DFT results

Calculations on Ag3Zn in Fm-3m (on the lattice of Li3Zn) with GGA-PBEsol yield a mean nearest-neighbour distance of 2.743 Å and an average Ag-site bond length (8 nearest neighbors) of 2.743 Å.

With r2SCAN+rVV10, we obtain for TiPt2Se6 in C2/m (on the lattice of ZrPt2Se6) a mean nearest-neighbour distance of 2.525 Å and an average Ti-site bond length (6 nearest neighbors) of 2.582 Å.

Calculations on AuGaS2 in I-42d with HSE06 (remark: doubtful: two programs disagree under PBEsol) yield a mean nearest-neighbour distance of 2.350 Å and a c lattice constant of 10.64 Å.

Calculations on SrMn2N3 in Cmcm (on the lattice of BaMn2N3) with r²SCAN yield a mean nearest-neighbour distance of 2.001 Å and an average Sr-site bond length (18 nearest neighbors) of 3.293 Å.